DFT results

Compound & Space group & System & Functional & Remark & Surface energy σ [J/m²] & experiment \\
\hline
GeSiF$_6$ & #15 & (20$\bar{1}$) surface plane & r2SCAN+rVV10 & - & 0.4 & - \\
Sr3ON4 & I4/mmm & (110) surface & r2SCAN+rVV10 & - & 0.6 & - \\
Sr$_3$V$_2$O$_8$ & #166 & (01$\bar{1}$8) surface plane & DFT (r2SCAN) & - & 0.8 & - \\
BaHfSe$_3$ & #194 & (10$\bar{1}$0) surface plane & r2SCAN+U & perhaps lowered by a distortion & 0.4 & - \\
InAs$_2$Se$_6$ & #15 & (130) surface plane & r2SCAN+rVV10 & - & 0.2 & - \\
chalcopyrite GaAlAs$_2$ & #122 & (102) surface plane & r2SCAN+rVV10 & - & 0.9 & - \\
CaScTaNbO$_3$N$_3$ & #146 & (0001) surface plane & DFT (r2SCAN) & - & 1.6 & - \\
HfTa$_8$MoGa$_2$ & #66 & (111) surface plane & DFT (r2SCAN) & - & 2.5 & - \\
GeSi$_{11}$C$_{12}$ & #6 & (210) surface plane & DFT (r2SCAN) & - & 2.7 & - \\
TaPo$_2$Te$_3$ & #63 & (021) surface plane & r2SCAN+rVV10 & perhaps lowered by a distortion & 0.2 & - \\
Zr3TiTa16N24 & P312 & (11-21) surface & DFT (r2SCAN) & - & 2.5 & - \\
AgMg$_2$InSe$_4$ & #8 & (010) surface plane & r2SCAN+rVV10 & - & 0.5 & - \\
Sc$_4$As$_3$Te & #194 & (10$\bar{1}$1) surface plane & DFT (r2SCAN) & - & 1.1 & - \\
GaTaO$_4$ & #30 & (111) surface plane & DFT (r2SCAN) & - & 1.4 & - \\
Li2Ti5Mo3O20 & Pnc2 & (010) surface & DFT (r2SCAN) & - & 1.1 & - \\
GdLu3O6 & Ia-3 & (211) surface & DFT (r2SCAN) & may be polar & 1.9 & - \\
LaErSc$_2$O$_6$ & #26 & (100) surface plane & DFT (r2SCAN) & - & 1.4 & - \\
Ba$_5$In$_2$Se$_8$ & #42 & (101) surface plane & DFT (r2SCAN) & - & 0.3 & - \\
24R-SiC & #160 & (01$\bar{1}$5) surface plane & DFT (r2SCAN) & may be polar & 3.7 & SiC (hexagonal, P63mc): mean surface energy 3 J/m² \\
FePtP$_6$ & #201 & (301) surface plane, spin polarisation off & DFT (r2SCAN) & - & 1.6 & - \\
TiPdPb & Fmm2 & (131) surface & DFT (r2SCAN) & may be polar & 1.3 & - \\
DyMg$_2$S$_3$ & #164 & (10$\bar{1}$3) surface plane & r2SCAN+rVV10 & - & 0.9 & - \\
Cu$_3$Sn$_2$Si$_3$P$_6$ & #217 & (211) surface plane & DFT (PBEsol) & may be polar & 1.0 & - \\
ScAlN2 & Pna21 & (210) surface & DFT (r2SCAN) & - & 1.9 & - \\
SiPF$_7$ & #160 & (10$\bar{1}$1) surface plane & r2SCAN+rVV10 & - & 0.1 & - \\
CoNi$_2$Si$_6$ & #164 & (10$\bar{1}$1) surface plane, spin polarisation off & DFT (r2SCAN) & - & 1.4 & - \\
TiOSe & #87 & (100) surface plane & r2SCAN+rVV10 & - & 0.5 & - \\
PbGeTe$_2$ & #160 & (11$\bar{2}$0) surface plane & r2SCAN+rVV10 & - & 0.4 & - \\
Fe$_8$Co$_3$Ni & #164 & (0001) surface plane & DFT (r2SCAN) & - & 2.5 & - \\
WO$_3$ & #168 & (10$\bar{1}$0) surface plane & r2SCAN+U & - & 0.5 & - \\
OsSi2 & Cmce & (101) surface & DFT (r2SCAN) & - & 1.7 & - \\
LiCaSbSiO$_6$ & #86 & (102) surface plane & DFT (r2SCAN) & may be polar & 1.4 & - \\